DFT results

When trirutile Cr2MoO6 is calculated with DFT (r2SCAN), the net magnetic moment is 0.00 μB per atom.